Crystal, Symmetry, Method, Result
AlH₆K₂Li, R-3m, DFT (r2SCAN), gap slope with pressure 115 meV/GPa; theoretical gap slope with log volume -3.26 eV; theoretical least direct gap slope with log volume -3.71 eV; hydrostatic bulk modulus 28.4 GPa
Sr2YNbO6, P21/c, DFT (r2SCAN), gap slope with pressure 15.7 meV/GPa; theoretical gap slope with log volume -2.33 eV; theoretical least direct gap slope with log volume -2.76 eV; hydrostatic bulk modulus 148 GPa
manganese bismuth telluride, R-3m, r²SCAN+rVV10, gap slope with pressure -165 meV/GPa; theoretical gap slope with log volume 5.13 eV; theoretical least direct gap slope with log volume 3.46 eV; log moment slope with log volume 0.09; hydrostatic bulk modulus 31.1 GPa
C₆H₈Cl₂N₂O₂Zn, Pc, r²SCAN+rVV10, gap slope with pressure -25.4 meV/GPa; theoretical gap slope with log volume 0.40 eV; theoretical least direct gap slope with log volume 0.46 eV; hydrostatic bulk modulus 15.8 GPa